First-principles data

[PBE] alpha-Si3N4 (P31c), B substituting for Si (site 2 of 2), 1 in 12: ΔE_sub = 2.6 eV
[PET-OMat-S+D3(BJ) (machine-learned potential)] ilmenite-type zinc metagermanate, In_{Zn} defect, 1 in 8: ΔE_sub = 0.5 eV
[PBE] Si₇Ge₆Sn (No. 8), P_{Si} defect (site 6 of 7), 1 in 21: ΔE_sub = 0.5 eV
[PBE+D3(BJ)] titanium molybdenum niobium sulfide TiMo₂NbS₈ (No. 156), Sb_{Mo} defect (site 2 of 2), 1 in 6: ΔE_sub = 4.6 eV
[PBE] InGa2AlO6 (R3), Zn substituting for In, 1 in 4: ΔE_sub = 2.0 eV
[PBEsol] Cu-Al compound Cu₂Al₃ (No. 139), Ge_{Al} defect (next to 8 Al and 4 Cu), 1 in 15: ΔE_sub = 0.3 eV
[optB88-vdW] MgZnSnGeO₆ (No. 146), In_{Zn} defect, 1 in 4 (remark: doubtful: it includes the strain energy of another functional's geometry): ΔE_sub = 1.1 eV
[PBE+D4] gallium aluminum indium phosphide GaAlInP₃ (No. 156), Hg_{Al} defect, 1 in 4 (remark: doubtful: it includes the strain energy of another functional's geometry): ΔE_sub = 2.3 eV
[MACE-MPA-0 (machine-learned potential)] Ge3Si3N8 (C2), B substituting for Si (site 2 of 2), 1 in 6: ΔE_sub = 2.2 eV
[MACE-MPA-0 (machine-learned potential)] AgInTe2 (R3m), Mg substituting for Ag, 1 in 7: ΔE_sub = -1.2 eV
[PBE] SbNiO3 (R3), Cl substituting for O (site 2 of 2), 1 in 24 (remark: doubtful): ΔE_sub = 2.5 eV
[PET-OMat-S (machine-learned potential)] ruthenium nickel silicide RuNiSi₄ (No. 123), Pd_{Ru} defect, 1 in 4: ΔE_sub = 0.1 eV
[r2SCAN] GeIn₂Te₄, As_{Te} defect (3-fold site) in a sheet, 1 in 16 (remark: doubtful): ΔE_sub = 1.0 eV
[SevenNet-l3i5 (machine-learned potential)] lutetium indium gallium oxide LuIn₂GaO₆ (No. 146), F_{O} defect (site 1 of 2), 1 in 24: ΔE_sub = -0.4 eV
[TPSS] Mo3TlTe3 (P63/m), Cd substituting for Tl, 1 in 4 (remark: doubtful: it includes the strain energy of another functional's geometry): ΔE_sub = 0.8 eV
[r2SCAN] Ti3Co3Ge2Si (P3), Al substituting for Ge (next to 6 Co and 3 Ti), 1 in 6: ΔE_sub = 0.3 eV